Formula & Symmetry & System & Functional & Remark & Result \\
\hline
aqueous Si–N bond cleavage in Si(NHSiH$_3$)$_3$-NH$_2$ (Si3N4 cluster model) by H2O with the assistance of HF & - & 3 extra explicit H2O, [etchant] = 1 M, associative pathway & PBE0-D3(BJ)/SMD//B3LYP-D4 & this method missed its lab check & ΔG of the reactant complex vs. separated reactants (25 °C) -7.3 kJ mol⁻¹; free energy of TS1 (Si–O formation with H transfer) relative to the isolated reactants at 25 °C 43.8 kJ mol⁻¹; Gibbs free energy of the intermediate (adduct) relative to the separated reactants at 25 °C 12.1 kJ mol⁻¹; ΔG(separated reactants → product complex) at 25 °C -64.0 kJ mol⁻¹ \\
reaction Ru(EtCp)(dmpd)* → Ru(CH3C(CH)CHC(CH2)CH3)(EtCp)* + H* on Ru(0001) & - & dmpd: 2,4-dimethylpentadienyl & harmonic transition-state theory on rev-vdW-DF2 & this method missed its lab check on barriers; an adsorbed state has a lower form, perhaps behind a barrier & log10(k$_1$/s⁻¹), forward step, T = 200 °C 10.8; log10(k$_1$/s⁻¹), forward step, T = 300 °C 11.2; log10(k$_1$/s⁻¹), forward step, T = 400 °C 11.5 \\
gas-phase dissociation NEtMe⁺ (rearranged) → C2H5⁺ + NMe & - & parent molecule: ethylmethylaminyl radical & ωB97M-V//ωB97X-D3(BJ) & not checked against measurements & dissociation energy at 0 K 5.90 eV \\
gaseous Al(C5Me5)Me & - & name: methyl(pentamethylcyclopentadienyl)aluminium & ωB97M-V without VV10//ωB97X-D3(BJ) & - & electric dipole moment 1.86 D \\
amorphous Ga-Zn-O with Ga:Zn = 5:1 & - & Ga atom (neighbours O at 1.82, 1.83, 1.86 and 1.88 Å; H at 2.19 Å; nearest metal Ga at 3.01 Å; 2.19 Å from the defect) at interstitial H (charge 0; as H on metal; nearest metals Zn at 1.9 Å, Ga at 1.9 Å, Ga at 2.2 Å, Ga at 2.9 Å and Zn at 2.9 Å) & r²SCAN & a learned potential made the glass; this form is never the stable one in HSE06 & s-projected atomic spin population (PAW sphere) -0.003 electrons; p-projected spin density integrated over the atomic PAW sphere -0.006 electrons; d-projected spin population within the atomic PAW sphere 0.000 electrons \\
gas-phase silylation Ir(EtCp)(chd) + SiH4 → Ir(SiH3)(chd) + EtCpH & - & EtCpH: 1-ethylcyclopentadiene, chd: 1,3-cyclohexadiene & ωB97M-V//ωB97X-D3(BJ) & not checked against measurements & 298 K reaction enthalpy 216.0 kJ mol⁻¹; free enthalpy of reaction Δ$_r$G at 100 °C and 1 bar 193.2 kJ mol⁻¹; free enthalpy of reaction Δ$_r$G at 200 °C and 1 bar 187.1 kJ mol⁻¹; free enthalpy of reaction Δ$_r$G at 300 °C and 1 bar 180.9 kJ mol⁻¹; free enthalpy of reaction Δ$_r$G at 400 °C and 1 bar 174.8 kJ mol⁻¹ \\
beta-gallia & C2/m, no. 12 & point defect O$_{i}$, charge -1, spin 1/2, about Ci symmetry, nucleus: Ga with 6 O at 1.93 to 2.15 Å, 2.53 Å from the atom with the most spin, mean of 2 alike & HSE & this charge is never the stable one & ⁶⁹Ga quadrupole coupling constant 20.3 MHz; η 0.65; net spin within the atom's Voronoi cell -0.005 electrons; s-projected spin magnetization within the atom's PAW sphere -0.002 electrons; p-projected spin magnetization within the atom's PAW sphere -0.004 electrons; d-orbital spin population in the atom's PAW sphere -0.001 electrons \\
Mo on S's site beside a vacancy of S across the layer in free-standing monolayer 2H-MoS$_2$ & - & - & r²SCAN+rVV10 & not checked against measurements & pairing energy for neutral pair from neutral constituents (energy released on pairing) -0.07 eV \\
Si & Fd-3m & interstitial Li at the extrinsic stacking fault on (111), charge +1 & PBEsol on rescaled r²SCAN geometries (VASP) & not checked against measurements & ΔE$_{seg}$ (most stable site in or adjacent to the fault, < 0 if bound) -0.143 eV \\
CH$_3$CH(CH$_3$)NCH$_2$ on the Ni/Si-terminated (111) surface of NiSi & - & - & detailed balance with unit sticking on optB88-vdW//rev-vdW-DF2 & the same calculation in rev-vdW-DF2 missed its lab check on binding energies & desorption rate constant at 200 °C, log10(k/s⁻¹) -7.2; desorption rate constant at 300 °C, log10(k/s⁻¹) -2.7; desorption rate constant at 400 °C, log10(k/s⁻¹) 0.4 \\
dried non-crystalline SiO$_2$ with strained, surface-exposed Si and free OH at an areal density of 1.4 nm⁻² & - & N atom (bonded to H and 2 C) of intact adsorbed imidazole, surface coverage 0.69 nm⁻² & r²SCAN ΔSCF on r²SCAN+rVV10 geometries & its lab check passed, but had no case like this; one small patch, and a learned potential made the glass; the surface is metastable, as it has a lower form & N 1s core-level binding energy (CLBE, from the surface's pre-adsorption vacuum level, aligned to one measured peak) 408.54 eV \\
the aqueous cleavage of the Ge-Si bond of GeH3-SiH3 (a cluster model of SiGe) by HF & - & 3 further explicit waters, etchant at 1 mol/L, direct path with no adduct & r²SCAN-D4/SMD//B3LYP-D4 & this method missed its lab check & ΔG of the reactant complex vs. separated reactants (25 °C) 26.1 kJ mol⁻¹; ΔG‡ relative to separated reactants (Ge-F forming, Ge-Si breaking, H transfer, 25 °C) 166.6 kJ mol⁻¹; ΔG(separated reactants → product complex) at 25 °C 24.7 kJ mol⁻¹ \\
Sc-doped tetragonal (P42/nmc) HfO$_2$ with Sc on 6.25% of cation sites and compensating vacancies on 1.56% of O sites & - & coherent with the (001) plane of the polar phase at -2% biaxial strain, in its own most stable orientation, one SQS supercell (Hf$_{30}$Sc$_2$O$_{63}$) & DFT-LDA & the same calculation in r2SCAN+rVV10 missed its lab check & ⟨ε^S⟩, static relative permittivity 37.9; clamped out-of-plane static dielectric constant with the c axis lying in the film plane 52.1; smallest principal static relative permittivity, strain-clamped 19.3; intermediate principal component of the static permittivity tensor (clamped) 41.4; highest principal component of the static clamped-strain permittivity 53.1 \\
alpha-aluminium oxide & - & point defect Rh$_{Al}$, M$_{tot}$ = 1 μ_B at q = -3, M$_{tot}$ = 0 μ_B at q = -4 & DD-r²SCAN & one charge is never the lowest (negative U); an unsure charge correction & (-3/-4) charge transition level above the VBM 8.74 eV; (-3/-4) charge transition level below the CBM 1.41 eV \\
clean Ga-adatom GaN(0001)-(2×2) surface & - & reaction NH3(g) → NH2* + H* (dissociative adsorption; NH2 goes to the Ga rest atom and H to the Ga adatom) at an adatom and the nearest rest atom (bare Ga and bare Ga), surface cell area 1.05 nm² & transition-state theory on RPBE//r²SCAN+rVV10 & r2SCAN+rVV10 missed its lab check on barriers & decadic logarithm of the rate per available site in 1/s, from the gas phase over the barrier, at 1 Torr and 700 °C 1.6; decadic logarithm of the rate per available site in 1/s, from the gas phase over the barrier, at 1 Torr and 900 °C 1.8; decadic logarithm of the rate per available site in 1/s, from the gas phase over the barrier, at 1 Torr and 1100 °C 2.0; log10 of the rate coefficient in s⁻¹ for crossing the barrier out of the adsorbed state at 700 °C 7.3; log10 of the rate coefficient in s⁻¹ for crossing the barrier out of the adsorbed state at 900 °C 8.2; log10 of the rate coefficient in s⁻¹ for crossing the barrier out of the adsorbed state at 1100 °C 8.9 \\
wurtzite AlN with 8.33% Ca and 8.33% Si on the cation sublattice & - & (0001) thin film under -3% biaxial strain, one quasirandom Al$_{40}$Ca$_4$Si$_4$N$_{48}$ supercell & r²SCAN+rVV10 & - & ECN of Al 3.9; mean bond length at Al sites 1.865 angstrom; ECN of Ca 4.0; mean bond length at Ca sites 2.193 angstrom; ECN of Si 3.9; mean bond length at Si sites 1.766 angstrom \\